According to GGA-PBEsol, AgBeAs in P63/mmc has a volume of 16.1 Å^3/atom.

According to r²SCAN, YLa in P-6m2 has a density of states N(E) averaged over approximately EF ± 0.2 eV of 1.985 states/eV per atom, a mean carrier speed at the Fermi energy of 2.577 10⁵ m/s, a Drude plasma energy ħω_p averaged over directions of 3.451 eV, an ab-plane unscreened plasma frequency of 3.494 eV, an ωp ∥ c of 3.366 eV and a directionally averaged resistivity–mean free path product of 14.47 10⁻¹⁶ Ω m².

At the HSE level, Ti2NbNi in P4/mmm shows a volume of 15.4 Å^3/atom.

According to PET-OMAD-S (machine-learned potential), KLiMgTe2 in I-4m2 has a Hill shear modulus of 7.20 GPa, a Young's modulus (Voigt–Reuss–Hill average) of 19.19 GPa, an elastic constant C11 of 43.47 GPa, an elastic constant C12 of 7.67 GPa, an elastic constant C13 of 9.20 GPa and an elastic constant C33 of 33.56 GPa.

At the GGA-PBEsol level, YScGa2 in Amm2 shows a volume of 21.3 Å^3/atom.

At the HSE level, RbAgAlF6 in C2 shows a lowest optical phonon frequency at Γ (imaginary shown as negative) of -38.94 cm^-1.

According to HSE, ScZn2 in Cmmm has a density of states N(E) averaged over approximately EF ± 0.4 eV of 0.485 states/eV per atom.

At the DFT-LDA level, W5Ag in Cmmm (remark: doubtful: it includes the strain energy of another functional's geometry) shows an enthalpy of formation of 0.45 eV per atom.

According to PET-MAD-S 1.6 (machine-learned potential), SrMg2Bi2 in I4/mmm has an enthalpy of formation of -0.68 eV per atom.

According to HSE, ordered Hg0.25Zn0.75Se0.25Te0.75 in Pmm2 (+3.38% [100]/[010] shear strain) has an average distance from each atom to its closest neighbor of 2.607 Å, a shortest center-to-vertex distance in the Te coordination polyhedron of 2.653 Å and a distance from tellurium to the furthest atom in its first coordination sphere of 2.802 Å.

At the r²SCAN level, GaAl3PSb3 in Pm shows a ρ of 4.224 g/cm³, an average distance from each atom to its closest neighbor of 2.528 Å, an a-axis length of 5.979 Å, a b-axis lattice constant of 4.234 Å, a unit cell dimension c of 8.491 Å and a conventional-cell β of 90.07 deg.

According to optB86b-vdW, ordered Sn0.5Ge0.5Se0.5Te0.5 in P21/m has a volume of 27.9 Å^3/atom.